1. vitreous LaAlO$_{3}$, one Ar atom, at one cell's bottleneck, in a ring of 5 Al and 5 O atoms, centred 1.63 Å from the nearest atom of the undisturbed glass, closest contact Ar to O 2.51 Å: rev-vdW-DF2 on r²SCAN+rVV10 geometries (remark: not checked against measurements; a learned potential made the glass; bonds of the glass change; one of the path's saddles is unconfirmed, so the barrier may be too low) barrier to permeation (highest point of the easiest path through the glass, relative to the free gas) 3.21 eV, barrier to diffusion (highest point of the easiest path through the glass, relative to the lowest site) 2.58 eV
2. bare InP(110), O atom (in H2O; bonded to 2 H, and to In of the surface; donating an H bond to O) of reacted H2O2 (split into O (on P) and H2O (on In)), coverage 0.68 per nm²: r²SCAN ΔSCF on r²SCAN+rVV10 geometries (remark: its lab check passed, but had no case like this; other products may be lower) core-level O 1s binding energy (from the vacuum level of the adsorbate-free surface, calibrated to one measured line) 537.60 eV
3. Ge on Ga's site near the interface of amorphous Al2O3 on amorphous InGa3Zn2O8, 0.6 Å into the amorphous InGa3Zn2O8 from interface 1, at a site bonded to 4 O: DFT (r2SCAN) (remark: one site in one model; shallow levels aren't counted) stable charge across the gap of amorphous InGa3Zn2O8 1 e
4. zinc-blende GaP (space group F-43m), Sr on Ga's site, with the pure elements as reservoirs: rev-vdW-DF2 with HSE06 band edges (remark: not converged with the cell's size; not checked against measurements) formation energy with Fermi level in mid gap 1.27 eV, most stable charge with Fermi level in mid gap -1 e
5. sinoite (disilicon dinitride oxide), Bi substitutional on Si, total magnetic moment 0 μB for q = -1 and 1 μB for q = -2: HSE06 + one-dimensional multiphonon theory (remark: it has rearranged away from the named sites; one charge is never the lowest (negative U); such values missed their lab check badly, and real capture can be far faster) direct multiphonon capture cross-section at 300 K (electron capture at charge -1) 3.8e-21 cm², direct multiphonon capture cross-section at 150 K (electron capture at charge -1) 4.5e-23 cm², direct multiphonon capture cross-section at 450 K (electron capture at charge -1) 2.6e-20 cm², direct multiphonon capture coefficient at 300 K (electron capture at charge -1) 6.6e-14 cm³/s, activation energy of the capture cross-section near 300 K (electron capture at charge -1) 0.14 eV
6. α-cristobalite SiO$_{2}$(101) with a single-silanol density of 4.9 nm⁻², band of the symmetric Mo-Cl stretch of Cl bonded to Mo (one mode per cell) at the reacting site after the step O-H* + MoCl5 → O-MoCl4* + HCl, 1.6 nm² surface cell: DFT-PBEsol (remark: not checked against measurements; the product may have lower forms; less sure, as it couples to atoms that were held) infrared intensity (per cell, field normal to the surface) 21 km/mol
7. O-site vacancy in amorphous quaternary In–Ga–Zn–O, In:Ga:Zn = 5:1:3, realization no. 2 of the 168-atom cell: HSE06 (relaxed in HSE06) + transition-state theory with r²SCAN prefactors (remark: a learned potential made the glass; not checked against measurements; corrected for the glass's own relaxation) log10 of the defect's diffusivity in cm²/s (charge +2, at 100 °C) -19.1, log10 of the defect's diffusivity in cm²/s (charge +2, at 200 °C) -15.1
8. Cr(001)/w-AlN(0001)/Cr(001) capacitor in short circuit, 8 cation planes thick, bcc Cr strained to fit the film, abrupt single-domain model, planes counted from the interface that the polarization points away from: r²SCAN+rVV10 (remark: not checked against measurements) mean cation Bader charge in cation plane 1 2.39 e, mean cation Bader charge in cation plane 2 2.39 e, mean cation Bader charge in cation plane 3 2.39 e, mean cation Bader charge in cation plane 4 2.39 e, mean cation Bader charge in cation plane 5 2.39 e, mean cation Bader charge in cation plane 6 2.39 e
9. tetragonal Al3 Ru2 (space group I4/mmm, #139), isolated 0.87 nm thick (110) slab, thickness of 4 atomic planes: PBEsol on rescaled r²SCAN geometries (remark: this method missed its lab check on elements' work functions) work function 4.66 eV
10. chlorine-doped GeO$_{2}$ in the rutile (P42/mnm) structure (Cl on 2.08% of O sites, 1.5×10²¹ Cl atoms per cm³), non-SOC calculation, ordered array of neutral impurities, host at its undoped r2SCAN lattice constants: LAK on r²SCAN geometries (remark: the same calculation in HSE06 missed its lab check) optical effective mass along c (undoped host with as many electrons in rigid bands) 0.429 m_e, optical effective mass perpendicular to c (undoped host with as many electrons in rigid bands) 0.527 m_e
11. NaCl-type AlN with 4.17% In and 4.17% Lu substitution on the cation sublattice, fully relaxed, single Al$_{44}$In$_{2}$Lu$_{2}$N$_{48}$ SQS: r²SCAN+rVV10 (remark: not checked against measurements) lattice constant a 4.106 Å
12. TiN (space group Fm-3m), Cd migration by the vacancy mechanism, on N's site, paired with a vacancy of N: optB86b-vdW on r²SCAN geometries (remark: not checked against measurements) solute-vacancy binding energy (positive if they attract) 0.03 eV
13. the reaction cyclo[CH(SiH3)CHCHCHCH]* → cyclo[CH(SiH2)CHCHCHCH]* + H* on Mo/Si-terminated tetragonal MoSi2(110): RPBE//rev-vdW-DF2 (remark: not checked against measurements) reaction energy (each species adsorbed separately) -0.05 eV
14. zinc-blende GaAs (space group F-43m), Ga on As's site, net spin 3 μB at charge +1 and 2 μB at charge 0: DD-r²SCAN (remark: the spin is unsure) mass-weighted displacement ΔQ between the charge states (+1/0) 2.44 amu^½ Å, largest displacement of an atom between the charge states (+1/0) 0.11 Å
15. amorphous In-Zn mixed oxide with a molar In-to-Zn ratio of 1:1, O atom (bonded to 2 In and 2 Zn; 3.18 Å from the defect) at an O vacancy holding one H (charge -1; as H on metal; the missing O was bonded to 1 In and 2 Zn; nearest metals Zn at 1.7 Å, In at 1.9 Å, Zn at 2.0 Å, Zn at 3.1 Å and Zn at 3.4 Å): HSE06 on r²SCAN geometries (remark: such values missed their lab check; a learned potential made the glass; it may ionize in a larger cell; metals trap two of the electrons, and in HSE06 such forms are almost never as stable as charge +1) quadrupole coupling C_Q of ¹⁷O 2.78 MHz
16. zinc-blende aluminum arsenide (space group F$\bar{4}$3m, #216), interstitial P, q = -1: hybrid DFT (HSE06) (remark: from a small supercell, whose images affect the defect strongly) distance from P to Al (the nearest Al) 2.25 Å, stretching force constant between P and Al (the nearest Al) 10.0 eV/Å², distance from P to As (the nearest As) 2.32 Å, stretching force constant between P and As (the nearest As) 9.9 eV/Å², distance from P to Al (the 2nd to 3rd nearest Al) 2.41 Å, stretching force constant between P and Al (the 2nd to 3rd nearest Al) 4.4 eV/Å²